Simulation summary

According to PET-OMAD-S (machine-learned potential), Y₆ZnGeN₈ (space group #111) has a lowest optical phonon at the zone centre (negative if imaginary) of 74.82 cm⁻¹, a mean lattice thermal conductivity at 300 K of 4.908 W/(m K), a lattice thermal conductivity across the c axis at 300 K of 5.464 W/(m K), a lattice thermal conductivity along the c axis at 300 K of 3.796 W/(m K) and a mean lattice thermal conductivity at 300 K with a single isotope of each element of 4.927 W/(m K).
At the GGA-PBEsol level, RhCu₂In (space group #119) shows a lowest optical phonon at the zone centre (negative if imaginary) of 142.3 cm⁻¹, a resistivity from phonons at 300 K (in the basal plane) of 9.865 μΩ cm, a resistivity from phonons at 300 K (along c) of 4.992 μΩ cm, an electron-phonon coupling constant λ of 0.232 and an electrons' mean free path at 300 K of 14.44 nm.
At the HSE06 level, BaSi₂ (space group #191) shows a lowest optical phonon at the zone centre (negative if imaginary) of -119.2 cm⁻¹.
At the r²SCAN level, SrCa₅P₃At₃ (space group #8) (P = 6 GPa) shows a lowest optical phonon at the zone centre (negative if imaginary) of 64.21 cm⁻¹, a mean electronic relative permittivity of 6.168 and a long-wavelength refractive index (mean over directions) of 2.483.
At the PET-OMat-S (machine-learned potential) level, Pt3Al (space group Fm-3m) shows a lowest optical phonon at the zone centre (negative if imaginary) of 81.85 cm⁻¹.
According to LDA, Mo₃Ag (space group #65) has a lowest optical phonon at the zone centre (negative if imaginary) of 23.76 cm⁻¹.
According to HSE06, CuAuTe2 (space group P3m1) has a lowest optical phonon at the zone centre (negative if imaginary) of 40.50 cm⁻¹.
According to PBEsol+D3, Al₂NP (space group #31) has a lowest optical phonon at the zone centre (negative if imaginary) of 79.30 cm⁻¹.
At the MACE-MPA-0 (machine-learned potential) level, CdGa₄Bi₄Te (space group #160) shows a lowest optical phonon at the zone centre (negative if imaginary) of 21.23 cm⁻¹.
According to r²SCAN, YMn₂Ga₂C (space group #123) has a lowest optical phonon at the zone centre (negative if imaginary) of 142.4 cm⁻¹.
According to GGA-PBEsol, TaPt₃ (space group #221) has a lowest optical phonon at the zone centre (negative if imaginary) of 104.1 cm⁻¹, an electron-phonon coupling constant λ of 0.891 and an electrons' mean free path at 300 K of 1.684 nm.
According to PET-OMAD-S (machine-learned potential), fluorite-type PtSn₂ ((110) plane strained biaxially by +2.4%, remaining dimensions unchanged) has a lowest optical phonon at the zone centre (negative if imaginary) of 108.0 cm⁻¹.
According to r²SCAN, RuCu₈ (space group #139) has a lowest optical phonon at the zone centre (negative if imaginary) of 140.8 cm⁻¹.
At the PET-MAD-S 1.6+D3(BJ) (machine-learned potential) level, MoBr₆ (space group #162) shows a lowest optical phonon at the zone centre (negative if imaginary) of 46.20 cm⁻¹.
According to HSEsol, BaCaZn₂Al₂ (space group #164) has a lowest optical phonon at the zone centre (negative if imaginary) of 64.18 cm⁻¹.
At the PBEsol+D3 level, ZnSb₂Se (space group #160) (same cell size and shape as ZnSb₂Te) shows a lowest optical phonon at the zone centre (negative if imaginary) of 32.84 cm⁻¹.
At the LDA level, Y₂PtCd (space group #225) shows a lowest optical phonon at the zone centre (negative if imaginary) of 37.17 cm⁻¹.
At the r²SCAN level, GaAl₂BAs₄ (space group #156) (same cell size and shape as GaAl₂BP₄) shows a lowest optical phonon at the zone centre (negative if imaginary) of 41.79 cm⁻¹.
At the GGA-PBEsol level, Co₂NiAl (space group #123) (P = 6 GPa) shows a lowest optical phonon at the zone centre (negative if imaginary) of 199.2 cm⁻¹.
In the lab, SiC (6H, P63mc) shows a thermal conductivity of 4.9 W/(cm K) (single crystal, in the basal plane, 300 K, n-type, N impurity 1e17 per cm3, longitudinal heat flow). In the lab, unstrained SiC (4H, P63mc) shows a thermal conductivity of 4.9 W/(cm K) (300 K). At the GGA-PBEsol level, wurtzite SiC (+1.6% uniaxial strain parallel to [1-100]) shows a lowest optical phonon at the zone centre (negative if imaginary) of 252.1 cm⁻¹, a mean lattice thermal conductivity at 300 K of 442.1 W/(m K), a lattice thermal conductivity across the c axis at 300 K of 463.8 W/(m K) and a mean lattice thermal conductivity at 300 K with a single isotope of each element of 496.4 W/(m K).
According to HSE06, BaCa₂Zn₂ (space group #65) has a lowest optical phonon at the zone centre (negative if imaginary) of 53.95 cm⁻¹.
At the PET-OMAD-S+D3(BJ) (machine-learned potential) level, CsMg₂Cd₂As₃ (space group #47) shows a lowest optical phonon at the zone centre (negative if imaginary) of 49.82 cm⁻¹, a mean lattice thermal conductivity at 300 K of 1.603 W/(m K) and a mean lattice thermal conductivity at 300 K with a single isotope of each element of 1.613 W/(m K).
At the rVV10 level, C₄N₆ (space group #64) (P = 2 GPa) shows a lowest optical phonon at the zone centre (negative if imaginary) of 75.13 cm⁻¹.
According to GGA-PBEsol, AuIn₂Ga (space group #160) has a lowest optical phonon at the zone centre (negative if imaginary) of 75.44 cm⁻¹.